DFT results

crystal, space group, case, theory, remark, highest optical phonon frequency at Γ [1/cm]
cubic Ni3Co, Pm-3m, on the lattice of Ni3Sn, r²SCAN, doubtful; without LO-TO splitting, 189